Calculated properties

Compound  Symmetry  Case  Method  Remark  Result
NbP  I41md  Se substituting for P, 1 in 18  DFT-PBEsol  -  substitution energy 0.5 eV
MoIr3  Pm-3m, no. 221  (111) surface, 6.7 Å film  DFT-PBE  doubtful: it includes the strain energy of another functional's geometry  surface energy σ 2.4 J/m²